AlGa2Li3O6 (space group C2/m, monoclinic); MS2 (remark: doubtful: it includes the strain energy of another functional's geometry); alloy formation enthalpy from the R-3m parent compounds LiGaO2 and LiAlO2: 7.673 meV/atom